DFT (PBEsol) predicts that Li2ZnSiS4 in C2 has an onset of strong absorption (10 per μm) of 4.078 eV, a reflectance at 589 nm of 17.64 %, a refractive index at 589 nm of 2.449, an extinction coefficient at 589 nm of 0.000, a refractive index at 193 nm of 2.368 and an extinction coefficient at 193 nm of 1.496.
SevenNet-0 (machine-learned potential) gives TiMnO4 in P2/c (remark: not the ground state) a bulk modulus of 186 GPa.
BEEF-vdW gives Bi12O6GeS11 in Cmm2, #35 a largest spin moment on one atom of 0.516 μB.
DFT (r2SCAN) gives Fe6In2B in P-62m, #189 a density of states within about 0.4 eV of the Fermi level of 0.519 states/eV per atom, a spin polarisation near the Fermi level of -57.58 %, a largest spin moment on one atom of 2.767 μB and an orbital moment of the most magnetic element of 0.065 μB.
PET-OMat-S (machine-learned potential) predicts that a neutral Ru vacancy (14-fold site) in NbRu3Si2 in P4/mmm (24-atom cell, from the pure elements) has a formation energy of 1.85 eV.
PET-OMat-S (machine-learned potential) gives Ni3PtCu12 in Im-3m, #229 a volume of 11.9 Å³ per atom.
r2SCAN+SOC gives a (100)-oriented PtPd5 surface in C2/m, #12 (t_film = 6.7 Å) a density of states within about 0.2 eV of the Fermi level of 1.923 states/eV per atom.
SevenNet-l3i5 (machine-learned potential) predicts that MgPdF4 in Cmmm, #65 (remark: doubtful: it relaxed to a cell whose proportions differ from the given one's by over 8%) has a formation energy of -2.31 eV per atom.
hybrid DFT (HSE06) predicts that Ba4Al3InSn4H4 in P3m1, #156 has a theoretical band gap of 0.99 eV.
r2SCAN+SOC gives a neutral interstitial H atom (H_{i}) in SrYGa in P4/nmm, #129 (24-atom supercell, referenced to the pure elements) (remark: doubtful: it includes the strain energy of another functional's geometry) a formation energy of -0.40 eV.
DFT (r2SCAN) gives Ca2MgSe3 in Immm, #71 a lattice constant a of 4.075 Å, a lattice constant b of 5.841 Å and a lattice constant c of 12.25 Å.
DFT (PBEsol) gives a (10-10)-oriented Ca3CuIn3Si2 surface in P-62m, #189 (t_film = 6.2 Å) a density of states within about 0.2 eV of the Fermi level of 0.867 states/eV per atom.